Calculated properties

| compound | symmetry | case | method | remark | result |
|---|---|---|---|---|---|
| 4H-carborundum | - | molybdenum interstitial defect (Mo_i), 4H polytype, charge +3, spin 3/2, about C3v symmetry, nucleus: Si with 4 C at 1.84 to 1.99 Å and 1 Mo at 2.55 Å, 2.55 Å from the atom with the most spin, mean of 3 alike | PBEsol on HSE06 geometries | the ground state is unsure | net spin on the atom (in its Voronoi cell) 0.040 electrons |
| C-type yttrium sesquioxide | - | interstitial silver (Ag_i) diffusion, path: the lowest for long-range travel, charge +1 | hybrid DFT (HSE06) | a rival form or path lies close; not checked against measurements | migration volume (positive if pressure raises the barrier) 1.8 Å³; slope of the migration barrier with tensile biaxial strain in the (001) plane (minimum over orientations) -54 meV/%; slope of the migration barrier with tensile biaxial strain in the (001) plane (maximum over orientations) 17 meV/%; slope of the migration barrier with tensile strain under uniaxial stress along [110] (minimum over orientations) -74 meV/%; slope of the migration barrier with tensile strain under uniaxial stress along [110] (maximum over orientations) 53 meV/% |
| a-In–Ga–Zn–O with cation ratio In:Ga:Zn = 2:1:1 | - | O atom (bonded to 3 In and 1 Zn; 3.85 Å from the defect) at an O vacancy with one H 2.1 Å away (charge -1; as H on metal; the missing O was bonded to 2 In and 1 Ga; the metals nearest to the vacant site are Ga at 1.5 Å, In at 1.7 Å, In at 2.3 Å, Ga at 3.8 Å and In at 3.9 Å) | LAK on r²SCAN geometries | such values missed their lab check; a learned potential made the glass; metals trap two of the electrons, and in HSE06 such forms are almost never as stable as charge +1 | quadrupole coupling C_Q of ¹⁷O -1.80 MHz |
| substrate-free TiO2 film (tetragonal rutile, P42/mnm) with (110) orientation and 6 layers of cations | - | 2×1 cell, bare, doped with 2 In for Ti and 1 O vacancy per 38 Å² cell, dopants in the outermost cation layer | one-shot HSE06 on r²SCAN+rVV10 orbitals and geometries | not checked against measurements | solution energy (taking up bixbyite In2O3 and giving off rutile TiO2) 0.871 eV per In |
| (Mg, Ta) co-doped monoclinic ZrO2 (P21/c) with 6.25% Mg and 12.5% Ta on the cation sites | - | stress-free, one quasi-random Zr26Ta4Mg2O64 cell | r²SCAN+rVV10 | - | density 6.282 g/cm³; effective polar phonon frequency 344 cm-1 |
| ZnInGaO4 | R3m | Co on In's site, ordered model, neutral, 1e20 defects/cm³, 300 K, relaxation-time approximation | HSE06 (partly with r²SCAN force constants) + T-matrix and Boltzmann transport | the same calculation in r2SCAN missed its lab check; the real, disordered material conducts heat much less well | phonon mean free path (below which 50% of the heat is carried) 160 nm |
| unterminated diamond(100) (2×1) with symmetric surface dimers | - | etch step XeF2(g) → F (on 1 C) + XeF (on 1 C) (XeF2 breaking its Xe-F bond), 1.01 nm² cell | transition-state theory on r²SCAN+rVV10 | not checked against measurements; r2SCAN+rVV10's magnetism here may be an artefact | log10 of the rate of crossing the barrier in s⁻¹ (from the gas at 1 Torr, per free site, 600 °C) 4.3; log10 of the rate constant of crossing the barrier in s⁻¹ (from the adsorbed state, 25 °C) 11.1; log10 of the rate constant of crossing the barrier in s⁻¹ (from the adsorbed state, 250 °C) 11.9; log10 of the rate constant of crossing the barrier in s⁻¹ (from the adsorbed state, 600 °C) 12.3 |
| a-In–Ga–Zn–O with cation ratio In:Ga:Zn = 5:1:6 | - | O atom (neighbours Ga at 1.86 Å (which has 4 O), In at 2.13 Å (4 O), In at 2.19 Å (5 O); 1.49 Å from the defect) at an O vacancy (charge +2; the missing O was bonded to 2 In and 1 Ga; nearest metals Ga at 1.8 Å, In at 2.4 Å, In at 2.6 Å, Zn at 3.2 Å and In at 3.5 Å), 1 eV broadening, energy scale calibrated to ZnO's measured peak | r²SCAN with a full core hole | such values missed their lab check; a learned potential made the glass | onset of the O K-edge absorption (where the cross-section reaches 0.25 Mb) 531.58 eV; centroid of the O K-edge absorption (over 528 to 548 eV) 538.29 eV; peak energy of the O K-edge absorption (1st of 3 peaks) 533.4 eV; peak energy of the O K-edge absorption (2nd of 3 peaks) 536.3 eV; peak energy of the O K-edge absorption (3rd of 3 peaks) 545.8 eV |
| an O vacancy with added 2 H near the interface of Al-doped HfO2/SiO2 on Si(001) | - | 0.5 Å into the amorphous SiO2 from interface 2, the first interface of SiO2 with HfO2 | DFT (r2SCAN) | one site in one model; not checked against measurements | passivation reaction energy (negative if exothermic) exchanging atoms with H2 molecules (Fermi level at mid-gap of Si) -0.20 eV |
| IrO2 | P42/mnm | interstitial N, most stable site, N takes a site of O and pushes that atom out, N next to 1 O, host O displaced off the lattice sites, N taken from N2 gas | r²SCAN+rVV10 on rescaled r²SCAN geometries | not checked against measurements | solution energy (without zero-point energy) 3.90 eV; solution energy (with zero-point energy from r2SCAN) 3.96 eV |
| the aqueous cleavage of the Si-Si bond of SiH(OH)2-SiH3 (a cluster model of silicon) by water (helped by NH3) | - | 3 further explicit waters, etchant at 1 mol/L, associative path | ωB97M-V/SMD//B3LYP-D4 | this method missed its lab check | gas-phase electronic part of the Gibbs energy barrier at 25 °C -53.7 kJ/mol; continuum solvation part of the Gibbs energy barrier at 25 °C 38.3 kJ/mol; zero-point part of the Gibbs energy barrier at 25 °C 14.3 kJ/mol; thermal enthalpy part of the Gibbs energy barrier at 25 °C -2.7 kJ/mol; entropic (-TΔS) part of the Gibbs energy barrier at 25 °C 57.8 kJ/mol |
| a-In–Ga–Zn–O with cation ratio In:Ga:Zn = 1:1:2 | - | O atom (bonded to 1 Ga and 3 Zn; 3.01 Å from the defect) at an O vacancy with one H 3.4 Å away (charge -1; as H on metal; the missing O was bonded to 1 Ga and 3 Zn; the metals nearest to the vacant site are Zn at 1.5 Å, Ga at 1.6 Å, Zn at 2.8 Å, Zn at 3.3 Å and Zn at 3.4 Å) | DFT (r2SCAN) | not checked against measurements; a learned potential made the glass; metals trap two of the electrons, and in HSE06 such forms are almost never as stable as charge +1; without the cell's charged background, about 0.2 eV higher per unit of positive charge; with the core hole its sign may differ | initial-state O 1s binding-energy shift (relative to its element's mean in the defect-free film) 0.79 eV; initial-state O 1s binding-energy shift (relative to the same atom without the defect) 0.25 eV |
| a-In–Ga–Zn–O with cation ratio In:Ga:Zn = 1:1:4 | - | O atom (bonded to 1 In, 1 Ga and 2 Zn; 2.72 Å from the defect) at an O vacancy holding one H (charge -1; as H on metal; the missing O was bonded to 1 Ga and 2 Zn; nearest metals Ga at 1.6 Å, Zn at 1.7 Å, Zn at 2.3 Å, Zn at 3.1 Å and Zn at 3.2 Å) | DFT (r2SCAN) | such values missed their lab check; a learned potential made the glass; metals trap two of the electrons, and in HSE06 such forms are almost never as stable as charge +1 | quadrupole coupling C_Q of ¹⁷O 2.24 MHz; field-gradient asymmetry η 0.55 |
| Ni2Al3 | P-3m1 | D513 structure, in shear on (10-11) along [-12-10], other stresses relaxed | DFT (r2SCAN) | the indices depend on the axes' setting, which may be turned 180° about c from the usual one | lowest phonon frequency (over a small supercell's wavevectors without the translations, negative if imaginary, at 24.5% shear strain) 1.89 THz |
| InP (F-43m) with Ca on 6.25% of the In sites (1.2×10²¹ cm⁻³) | - | periodic array of neutral dopants, at the undoped r2SCAN+rVV10 lattice, no spin-orbit coupling | DFT (r2SCAN) | not checked against measurements | band velocity relative to the undoped band's (corrected for the array's band folding, at the Fermi surface) 0.72; spectral weight kept by the unfolded band (at the Fermi surface) 76 %; share of the band on Ca (at the Fermi surface) 3.8 %; share of the band on the replaced atom before doping (at the Fermi surface) 1.7 % |
| gaseous Mg(EtCp)(NH2) | - | name: amido(ethylcyclopentadienyl)magnesium | B2GP-PLYP-D3(BJ)//ωB97X-D3(BJ) | not checked against measurements | vertical ionization energy 8.18 eV; adiabatic ionization energy 7.97 eV |
| alpha-aluminum(III) oxide | - | carbon-magnesium pair (C_O–Mg_Al), in its lowest form at each charge | hybrid DFT (HSE06) | its two charges lie on unlike sites or axes; not checked against measurements | transition level above valence band (+1/0) 3.33 eV; pressure coefficient of the transition level's height above the valence band (+1/0) 6 meV/GPa; pressure coefficient of the transition level's depth below the conduction band (+1/0) 45 meV/GPa |
| SiH2Cl2 on GaAs(100)-(2×2) terminated by As-S dimers | - | coverage 0.78 per nm², intact | rev-vdW-DF2//r²SCAN+rVV10 | not checked against measurements | adsorption energy (negative if bound) -0.47 eV |
| beta-gallium sesquioxide | - | bismuth substitutional on gallium (Bi_Ga), octahedral Ga site, neutral, 1e20 defects/cm³ | r²SCAN + T-matrix and Boltzmann transport | this method missed its lab check | mean phonon-defect scattering rate from the force-constant change alone (1.5 THz) 7.4 ns⁻¹; mean phonon-defect scattering rate from the force-constant change alone (2 THz) 110 ns⁻¹; mean phonon-defect scattering rate from the force-constant change alone (3 THz) 69 ns⁻¹; mean phonon-defect scattering rate from the force-constant change alone (4 THz) 87 ns⁻¹; mean phonon-defect scattering rate from the force-constant change alone (6 THz) 65 ns⁻¹ |
| the reaction Al(CH3)3* → Al(CH3)2* + CH3* on Ru(0001) precovered with 2.5 acac per nm² | - | 1.59 nm² cell, acac: acetylacetonate | RPBE//rev-vdW-DF2 | an adsorbed state may be short-lived; the barrier may be too low, as DFT didn't follow the whole path; the saddle is mainly another motion than the bond's breaking | activation barrier from the adsorbed reactant 0.52 eV |
| gaseous ZrF3Cl | - | name: chlorotrifluorozirconium | G0W0@ωB97X-D3(BJ)//ωB97X-D3(BJ) | not checked against measurements | binding energy of occupied level 1 (counted from the highest, with levels of like energy grouped) 12.7 eV; binding energy of occupied level 2 (counted from the highest, with levels of like energy grouped) 13.6 eV; binding energy of occupied level 3 (counted from the highest, with levels of like energy grouped) 15.4 eV; binding energy of occupied level 4 (counted from the highest, with levels of like energy grouped) 16.2 eV; binding energy of occupied level 5 (counted from the highest, with levels of like energy grouped) 16.6 eV; binding energy of occupied level 6 (counted from the highest, with levels of like energy grouped) 25.0 eV |
| a Ga vacancy with added 2 H near the interface of amorphous Al2O3 on amorphous InGaZnO4 | - | 2.2 Å into the amorphous InGaZnO4 from interface 1 | hybrid DFT (HSE06) | one site in one model; a metastable level; includes a wider rearrangement of the stack; this method missed its lab check | transition level above valence band of amorphous InGaZnO4 (+3/+2) 1.20 eV |
| RuSi | Pm-3m | Ta migration by the interstitial mechanism | PBEsol on r²SCAN geometries | not checked against measurements; a lower path may be missing | migration barrier (in all three dimensions) 2.58 eV; solution energy at the highest saddle (against bulk Ta) 9.65 eV; migration barrier as a true interstitial, never resting on a host atom's site 1.20 eV |
| unsupported (101) thin film of I41/amd anatase TiO2 with a thickness of 6 metal-atom layers | - | 2×1 cell, bare, doped with 1 N for O and 1 F for O per 39 Å² cell, dopants in the outermost cation layer | LDA on r²SCAN+rVV10 geometries | not checked against measurements | solution energy (taking up HF and NH3 and giving off H2O) 1.099 eV per N; change on doping in the vacuum-level step (face near the dopants minus far face) -0.05 eV |